[HSE06-D3(BJ)//r2SCAN+rVV10] α-quartz SiO2(10-10) with 7.6 vicinal silanols per nm², etch step (*O)2SiF2 + HCl(g) → (*O)SiClF2 + *OH (HCl breaking the Si-O back bond; once the site has reacted with 1 HF), 1.31 nm² cell (remark: not checked against measurements): pre-reaction adsorption energy (negative = favorable) = -0.37 eV, reaction energy ΔEr (product relative to isolated reactants) = 0.35 eV, product energy relative to the separated reactants at the best site found = -0.01 eV